Calculated properties

AlEt3 adsorbed on amorphous SiO2 with 4.1 Si-CH3 per nm², adsorbed as the whole molecule, 0.69 per square nanometre by r2SCAN+rVV10 (remark: one small patch, and a learned potential made the glass; at best metastable, as a reacted form is lower in r2SCAN+rVV10) => d_min(Al_ads-O_surf) 2.10 angstrom, largest Δd(Al-C) on adsorption 0.026 angstrom
(2×1)-reconstructed Si(100) surface with each dimer atom capped by a single H, band of the symmetric N-C stretch of CH3 bonded to N (mixed with the rock of CH3 bonded to N; 2 modes per cell) at the reacting site after the step Si-H* + HfCp(NMe2)3 → Si-Hf(C5H5)(NMe2)2* + HNMe2, cell covering 1.2 square nanometres by DFT-PBEsol (remark: not checked against measurements; the product may have lower forms; rough, from few k-points) => integrated IR absorption intensity per cell, summed over both in-plane polarisations 220 km/mol
amorphous In-Ga-Zn-O (In:Ga:Zn = 3:1:1), O atom (neighbours Zn at 1.91 Å (which has 4 O), Zn at 1.99 Å (4 O), Zn at 2.08 Å (4 O), In at 2.27 Å (6 O); 2.49 Å from the defect) at an O vacancy holding two H (charge +1; as two H on metals; the missing O was bonded to 1 In and 3 Zn; nearest metals Zn at 2.0 Å, Zn at 2.1 Å, In at 2.2 Å, Zn at 2.8 Å and Zn at 3.3 Å) by HSE06 on r2SCAN geometries (remark: a learned potential made the glass; the structure isn't a minimum in HSE06; this form is never the stable one in HSE06) => A_iso(¹⁷O) -13.6 MHz, principal ¹⁷O HFCC (smallest in magnitude) 11.6 MHz, ¹⁷O hyperfine tensor eigenvalue of second-largest magnitude 12.0 MHz, largest-magnitude principal value of the ¹⁷O hyperfine tensor -64.3 MHz
GaN (gallium(III) nitride), Er_{Ga} by hybrid DFT (HSE06) => stable dopant charge state q (the only one) 0.00 e
gas-phase dissociative ionization e⁻ + MoMeF4 → MoF4 + CH3⁺ + 2 e⁻ by ωB97M-V//ωB97X-D3(BJ) (remark: not checked against measurements) => 0 K thermochemical threshold energy 11.56 eV
tetragonal KAu4Sn2 in I-4c2, tetragonal, r2SCAN-relaxed structure by r2SCAN + spin-orbit coupling + Boltzmann transport with a constant mean free path (remark: not checked against measurements) => three-axis-averaged transverse orbital Δρ/ρ(0) at Bℓ = 100 T nm (ℓ the mean free path) 4.7 %, three-axis-averaged transverse orbital Δρ/ρ(0) at Bℓ = 1000 T nm (ℓ the mean free path) 84 %, orbital Δρ/ρ (B ∥ I, three-axis average, Bℓ = 100 T nm) 1.6 %, orbital Δρ/ρ (B ∥ I, three-axis average, Bℓ = 1000 T nm) 23 %
two-atom system of uncharged F and K in free space, lowest electronic state found, classical scattering, repulsive part of the potential, vs. center-of-mass energy by scalar-relativistic ωB97M-V (remark: not checked against measurements) => diffusion cross section at 100 eV 2.22 Å², diffusion cross section at 300 eV 1.28 Å², diffusion cross section at 1000 eV 0.595 Å², diffusion cross section at 3000 eV 0.237 Å²
the gas-phase dissociative electron attachment e⁻ + MoCl(OMe) → MoCl⁻ + OCH3 by r2SCAN-D4//ωB97X-D3(BJ) (remark: not checked against measurements; a ground state's spin is unsure) => 0 K thermochemical threshold energy 2.28 eV